Simulation summary

1. CaWO4 (F-43m): HSE06 computed E$_g$ (direct) 6.41 eV, ρ$_{calc}$ 2.45 g cm⁻³; vs experiment: CaWO4 (scheelite, I41/a): density = 6 g/cm³ (approximate)
2. rock-salt MgSe (Fm-3m): HSEsol computed E$_g$ (direct) 3.60 eV, ρ$_{calc}$ 4.28 g cm⁻³, decomposition energy (negative if stable) -694 meV atom⁻¹; vs experiment: density = 4.2 g/cm³ (rock salt); MgSe (zinc blende, F-43m): band gap = 4.05 eV (300 K)